First-principles data

crystal; symmetry; method; remark; result; observed
tetragonal HfTiCN; P4/mmm; PET-OMAD-S (machine-learned potential); -; "shear modulus (VRH average) 176.2 GPa; modulus of elasticity (Hill average) 429.1 GPa; elastic constant C11 500.4 GPa; elastic constant C12 188.7 GPa; elastic constant C13 94.58 GPa; elastic constant C33 527.8 GPa"; -
CdZn3S2Se2; R3m; MACE-MPA-0 (machine-learned potential); -; "shear modulus (VRH average) 23.61 GPa; modulus of elasticity (Hill average) 62.16 GPa; elastic constant C11 93.16 GPa; elastic constant C12 39.90 GPa; elastic constant C13 33.24 GPa; elastic constant C33 109.9 GPa"; -
cubic HfCu; Pm-3m; MACE-MPA-0 (machine-learned potential); -; "shear modulus (VRH average) 46.02 GPa; modulus of elasticity (Hill average) 122.5 GPa; elastic constant C11 153.8 GPa; elastic constant C12 104.0 GPa; elastic constant C44 69.29 GPa; ν (Hill average) 0.331"; -
monoclinic MnVSi2; P2_1; MACE-MPA-0 (machine-learned potential); -; "shear modulus (VRH average) 77.21 GPa; modulus of elasticity (Hill average) 196.0 GPa"; -
Hf4ZrW3C8; Cm; SevenNet-0 (machine-learned potential); -; "shear modulus (VRH average) 98.25 GPa; modulus of elasticity (Hill average) 262.9 GPa; ν (Hill average) 0.338; isotropic aggregate V_P 5.595 km/s; aggregate shear-wave velocity V_S 2.770 km/s; Debye temperature from elastic constants 406.9 K"; -
orthorhombic ZrTi3Si4; Pmmm; PET-MAD-S 1.6 (machine-learned potential); -; "shear modulus (VRH average) 51.40 GPa; modulus of elasticity (Hill average) 135.3 GPa; ν (Hill average) 0.317; isotropic aggregate V_P 6.407 km/s; aggregate shear-wave velocity V_S 3.319 km/s; Debye temperature from elastic constants 444.2 K"; -
tetragonal Cu2HgSnSe4; I-4; SevenNet-l3i5 (machine-learned potential); -; "shear modulus (VRH average) 16.00 GPa; modulus of elasticity (Hill average) 43.63 GPa; elastic constant C11 66.68 GPa; elastic constant C12 46.74 GPa; elastic constant C13 46.61 GPa; elastic constant C33 65.75 GPa"; -
BiInSe2Te; R3m; SevenNet-l3i5+D3(BJ) (machine-learned potential); -; "shear modulus (VRH average) 13.45 GPa; modulus of elasticity (Hill average) 36.67 GPa; elastic constant C11 63.14 GPa; elastic constant C12 40.27 GPa; elastic constant C13 35.46 GPa; elastic constant C33 55.43 GPa"; -
tetragonal CaGe2; I4/mmm; MACE-MPA-0 (machine-learned potential); -; "shear modulus (VRH average) 13.22 GPa; modulus of elasticity (Hill average) 36.62 GPa; ΔE relative to R-3m 152.2 meV atom⁻¹; ν (Hill average) 0.385; isotropic aggregate V_P 3.927 km/s; aggregate shear-wave velocity V_S 1.697 km/s"; -
trigonal GeSi7C8; P3m1; PET-OMat-S (machine-learned potential); -; "shear modulus (VRH average) 177.7 GPa; modulus of elasticity (Hill average) 412.7 GPa; elastic constant C11 461.0 GPa; elastic constant C12 98.81 GPa; elastic constant C13 50.20 GPa; elastic constant C33 507.3 GPa"; -
rock-salt ScN; -; PBE; -; "shear modulus (VRH average) 155.0 GPa; modulus of elasticity (Hill average) 369.1 GPa; elastic constant C11 386.7 GPa; elastic constant C12 104.9 GPa; elastic constant C44 165.2 GPa; ν (Hill average) 0.191"; -
tetragonal PrMnO2S; P4/mmm; PET-OMat-S (machine-learned potential); -; "shear modulus (VRH average) 54.37 GPa; modulus of elasticity (Hill average) 141.7 GPa; elastic constant C11 206.6 GPa; elastic constant C12 125.3 GPa; elastic constant C13 50.18 GPa; elastic constant C33 222.5 GPa"; -
tetragonal KSrI3; P4/mbm; PET-OMAD-S (machine-learned potential); -; "shear modulus (VRH average) 3.43 GPa; modulus of elasticity (Hill average) 9.56 GPa; elastic constant C11 18.01 GPa; elastic constant C12 17.18 GPa; elastic constant C13 6.21 GPa; elastic constant C33 41.74 GPa"; -
orthorhombic SnWO5; Pmn2_1; MACE-MPA-0 (machine-learned potential); -; "shear modulus (VRH average) 59.66 GPa; modulus of elasticity (Hill average) 158.7 GPa; ν (Hill average) 0.330; isotropic aggregate V_P 6.137 km/s; aggregate shear-wave velocity V_S 3.089 km/s; Debye temperature from elastic constants 422.8 K"; -
trigonal HfWMo2N4; P3m1; MACE-MPA-0 (machine-learned potential); -; "shear modulus (VRH average) 159.8 GPa; modulus of elasticity (Hill average) 414.6 GPa; elastic constant C11 513.7 GPa; elastic constant C12 231.4 GPa; elastic constant C13 230.8 GPa; elastic constant C33 679.0 GPa"; -
CuAu-ordered GaAlAs2; P-4m2; RPBE; -; "shear modulus (VRH average) 39.03 GPa; modulus of elasticity (Hill average) 96.37 GPa"; -
wurtzite ZnSe; P6_3mc; PBE+D3(BJ); -; "shear modulus (VRH average) 26.54 GPa; modulus of elasticity (Hill average) 69.81 GPa; elastic constant C11 100.5 GPa; elastic constant C12 49.11 GPa; elastic constant C13 36.82 GPa"; ZnSe (F-43m): shear modulus 29.1 GPa, Young's modulus 70.9 GPa
trigonal HgMnS2; P3m1; MACE-MPA-0 (machine-learned potential); -; "shear modulus (VRH average) 13.23 GPa; modulus of elasticity (Hill average) 36.05 GPa; elastic constant C11 64.19 GPa; elastic constant C12 38.94 GPa; elastic constant C13 32.24 GPa; elastic constant C33 60.10 GPa"; -
monoclinic MnCdCu4Si2Se8; Pm; PET-OMat-S+D3(BJ) (machine-learned potential); -; "shear modulus (VRH average) 23.38 GPa; modulus of elasticity (Hill average) 62.94 GPa"; -
orthorhombic Fe3MnB2; Fmm2; PET-OMat-S (machine-learned potential); -; "shear modulus (VRH average) 125.7 GPa; modulus of elasticity (Hill average) 297.1 GPa; ν (Hill average) 0.181; isotropic aggregate V_P 6.569 km/s; aggregate shear-wave velocity V_S 4.098 km/s; Debye temperature from elastic constants 645.7 K"; -
ZrSnGe2O8; P2/m; SevenNet-0 (machine-learned potential); -; "shear modulus (VRH average) 97.27 GPa; modulus of elasticity (Hill average) 250.4 GPa"; -
SnNF; F-43m; r²SCAN; -; "shear modulus (VRH average) 86.69 GPa; modulus of elasticity (Hill average) 222.1 GPa; elastic constant C11 401.8 GPa; elastic constant C12 52.75 GPa; elastic constant C44 52.03 GPa"; -
orthorhombic Cd3Zn5; Pmm2; PET-MAD-S 1.6 (machine-learned potential); doubtful: it relaxed to a cell whose proportions differ from the given one's by over 8%; "shear modulus (VRH average) 25.33 GPa; modulus of elasticity (Hill average) 67.78 GPa"; -
tetragonal Ti4CP; I-4m2; SevenNet-l3i5 (machine-learned potential); -; "shear modulus (VRH average) 43.16 GPa; modulus of elasticity (Hill average) 112.4 GPa; elastic constant C11 270.9 GPa; elastic constant C12 39.15 GPa; elastic constant C13 37.74 GPa; elastic constant C33 128.6 GPa"; -